{"formula": "SrMg6La5", "case": "(001) film, about 8 Å thick ({110} on the underlying cubic axes), with Lu for the outermost La", "xc": "HISS", "work function [eV]": 3.40}